Computed values

compound, system, functional, remark, result
In-Zn-O in the amorphous phase (In:Zn at. ratio 1:5), "Zn atom (bonded to 4 O; 3.95 Å from the defect) at an O vacancy holding one H (charge +1; as H on metal; the missing O was bonded to 1 In and 3 Zn; nearest metals In at 2.0 Å, Zn at 2.1 Å, Zn at 2.3 Å, Zn at 3.1 Å and Zn at 3.2 Å)", r²SCAN, such values missed their lab check; a learned potential made the glass, quadrupole coupling C_Q of ⁶⁷Zn 20.9 MHz; field-gradient asymmetry η 0.27
"thermal ALD of NiAl on Al/Ni-terminated NiAl(110) from Ni(iPr-amd)2, then AlI3, then H2", "doses: 10 Pa for 2 s then 100 Pa for 10 s then 100 Pa for 10 s, with 5 s purges, iPr-amd: N,N'-diisopropylacetamidinate", a mean-field microkinetic model on r²SCAN+rVV10//rev-vdW-DF2 (worse than guessing on published processes), "this model missed its lab check; the precursor already loosens a ligand as it lands; the model has no sink for the precursor's carbon, so any that stays limits growth; self-limited growth, off the film's composition, with solid AlN favoured", net Al growth per cycle (300 °C) 0.29 atoms/nm²; net Ni growth per cycle (300 °C) 1.6 atoms/nm²
α-Al2O3(0001) hydroxylated to 15.3 bridge-bonded OH per nm², "ordered monolayer of the silanetriol C11H24O3Si (O-H* + R-Si(OH)3 → O-Si(OH)2R* + H2O, R = undec-10-enyl), 3.41 × 10¹⁴ molecules/cm², 2 per cell", rev-vdW-DF2, this kind of calculation missed its lab check; such tilts were far too large; the silanes aren't cross-linked, mean tilt of the tails from the surface normal 48 degrees
bare MgO(100) surface, "F atom (bonded to Mo; one of 2 alike) of intact adsorbed MoF6, areal coverage of 0.71 per square nanometer", r²SCAN ΔSCF on r²SCAN+rVV10 geometries, not checked against measurements; a bond of the surface opens, initial-state part of the F 1s shift (relative to F bonded to Mo in gaseous MoF6) -2.22 eV
amorphous In-Ga oxide (In:Ga = 2:1), "In atom (neighbours O at 2.09, 2.14, 2.17, 2.20 and 2.36 Å; H at 1.95 Å; nearest metal Ga at 3.06 Å; 1.95 Å from the defect) at an O vacancy holding one H (charge +1; as H on metal; the missing O was bonded to 4 In; nearest metals In at 2.2 Å, In at 2.2 Å, In at 2.5 Å, In at 2.6 Å and Ga at 3.6 Å)", LAK ΔSCF on r²SCAN geometries, "not checked against measurements; a learned potential made the glass; without the cell's charged background, about 0.2 eV higher per unit of positive charge", core-level In 3d binding-energy shift (relative to its element's mean in the defect-free film) 0.22 eV
baddeleyite (zirconium dioxide), "C_i, total spin moment of 0 μB in the 0 charge state and 1 μB in the -1 charge state, with a metastable structure in the 0 charge state", HSE06, "one charge is never the lowest (negative U); the host also self-traps holes; from an extrapolated curve; such barriers missed their lab check, and real ones can be far lower", classical capture barrier from the configuration-coordinate curves (hole capture at charge -1) 1.29 eV
single Rh adatom on the Pt(100) surface, -, GGA-PBEsol, the same calculation in r2SCAN+rVV10 missed its lab check on barriers; functionals disagree on its spin, hopping diffusion barrier in the easiest direction 1.232 eV; barrier for exchange with a surface atom 0.499 eV
TiSi2O6 glass, "one CO2 molecule, at one cell's bottleneck, in a ring of 3 Ti, 3 Si and 6 O atoms, centred 2.28 Å from the nearest atom of the undisturbed glass, closest contact O to O 2.58 Å", r²SCAN+rVV10, "not checked against measurements; a learned potential made the glass; for the intact gas, which may also react with the glass", "barrier to permeation (highest point of the easiest path through the glass, relative to the free gas) 0.74 eV; barrier to diffusion (highest point of the easiest path through the glass, relative to the lowest site) 1.26 eV; zero-point correction to the barrier to permeation 0.04 eV"
In-Zn-O in the amorphous phase (In:Zn at. ratio 1:2), "O atom (bonded to 1 In and 3 Zn at 1.92 to 2.10 Å), melt-quench model no. 5, without defects", r²SCAN, such values missed their lab check; a learned potential made the glass, quadrupole coupling C_Q of ¹⁷O -2.66 MHz; field-gradient asymmetry η 0.40
bare β-Si3N4(0001), "surface N atom (bonded to 2 Si, and to W of the adsorbate; 0.2 Å below the adsorbate-free surface's top heavy atom; one of 3 alike) beside intact adsorbed W(NtBu)2(NMe2)2, coverage 0.67 per nm²", r²SCAN+rVV10, "the surface is metastable, as it has a lower form; partly dissociated, with a bond stretched by over 18%", shortest bond length N-Si 1.67 Å; longest bond length N-Si 1.73 Å; bond length N-W (to the adsorbate) 2.39 Å
In2O3 in the amorphous phase, "In atom (bonded to 6 O at 2.12 to 2.34 Å), melt-quench model no. 7, without defects", HSE06 on r²SCAN geometries, "such values missed their lab check, which had only other elements; a learned potential made the glass", quadrupole coupling C_Q of ¹¹⁵In 160 MHz
In-Ga-O in the amorphous phase (In:Ga at. ratio 1:2), "O atom (neighbours Ga at 1.78 Å (which has 4 O), Ga at 1.79 Å (4 O); 3.12 Å from the defect) at an O vacancy (charge +2; the missing O was bonded to 2 In and 1 Ga; nearest metals In at 2.2 Å, In at 2.3 Å, Ga at 2.8 Å, Ga at 3.3 Å and Ga at 3.5 Å), convolved with a 1 eV broadening function, energies calibrated on the observed peak of ZnO", r²SCAN with a full core hole, not checked against measurements; a learned potential made the glass; includes a lasting rearrangement of the glass, peak cross-section of the O K-edge absorption (1st of 3 peaks) 1.19 Mb; peak cross-section of the O K-edge absorption (2nd of 3 peaks) 0.80 Mb; peak cross-section of the O K-edge absorption (3rd of 3 peaks) 0.47 Mb